Computed values

According to HSE06 hybrid DFT, CaIrAl4Si2 in P4/mmm (+1.2% shear deformation between [100] and [001]) has a N(E) within ~0.2 eV of EF of 0.140 states/eV per atom. At the PET-OMat-S (machine-learned potential) level, Fe3GaGe2 in P6/mmm shows a G_Hill of 76.08 GPa, a Hill Young's modulus EH of 190.2 GPa, a stiffness matrix element C11 of 264.5 GPa, a stiffness matrix element C12 of 99.30 GPa, a stiffness matrix element C13 of 40.57 GPa and a stiffness matrix element C33 of 258.2 GPa. At the MACE-MPA-0+D3(BJ) (machine-learned potential) level, Hf2ZrS3Se3 in Cm shows an atomic volume of 22.8 Å3/atom. According to DFT (PBEsol), Al8C2S7O in Cm has an atomic volume of 18.3 Å3/atom. At the rev-vdW-DF2 level, InHCl2 in P2_1/m shows a G_Hill of 3.55 GPa, a Hill Young's modulus EH of 9.36 GPa and a polycrystalline Poisson's ratio ν (Hill average) of 0.318. According to r2SCAN meta-GGA, Pt3Pd2In in Fddd ((001)-plane biaxial strain: -2%) has a N(E) within ~0.4 eV of EF of 0.803 states/eV per atom and a mean biaxial stress (tension positive) of -5.158 GPa. At the MACE-MPA-0 (machine-learned potential) level, HfTa3C3Si in R3m shows a formation energy of -0.64 eV atom⁻¹. According to SevenNet-0 (machine-learned potential), MgPb3Sn2S6 in P3m1 (-1% biaxial strain in the (0001) plane) has an elastic strain energy of 0.951 meV atom⁻¹ and a mean biaxial stress (tension positive) of -0.612 GPa. At the SCAN+rVV10 level, C8H12P4 in P-1 (remark: doubtful) shows a directional harmonic mean hole mass ⟨1/mh*⟩⁻¹ of 1.357 m_e. At the SevenNet-0 (machine-learned potential) level, Ba4CuAgSi6 in Fmm2 (remark: without LO-TO splitting) shows an ω_max(Γ) of 322 1/cm. According to DFT (PBEsol), ordered Ge0.875Si0.125 in P-43m has a G_Hill of 49.26 GPa, a Hill Young's modulus EH of 120.3 GPa, a stiffness matrix element C11 of 120.8 GPa, a stiffness matrix element C12 of 47.55 GPa and a stiffness matrix element C44 of 60.08 GPa. At the OFR2 level, bcc Cr shows a N(E) within ~0.2 eV of EF of 0.653 states/eV per atom and an average Fermi velocity of 5.452 10⁵ m/s. At the BEEF-vdW level, Mg2ScN in R-3m (in the unit cell of Mg2InN) shows a stiffness matrix element C44 of 19.79 GPa, a polycrystalline Poisson's ratio ν (Hill average) of 0.305, a polycrystalline longitudinal elastic wave velocity vl of 6.341 km/s, a polycrystalline shear wave velocity of 3.361 km/s and a Debye temperature from elastic constants of 430.4 K. At the r2SCAN meta-GGA level, HfZrCdC in Amm2 (+2.25% shear deformation between [100] and [010]) shows a N(E) within ~0.2 eV of EF of 0.335 states/eV per atom, an elastic strain energy of 2.688 meV atom⁻¹ and a shear stress of 2.206 GPa. At the DFT (PBEsol) level, InAlO3 in R3c shows a Debye temperature from elastic constants of 619.8 K. At the PET-OMat-S (machine-learned potential) level, ordered Mg0.25Hg0.25Zn0.5Te0.25Se0.75 in Cm ((001)-plane biaxial strain: -1.5%) shows an elastic strain energy of 2.099 meV atom⁻¹ and a mean biaxial stress (tension positive) of -0.825 GPa.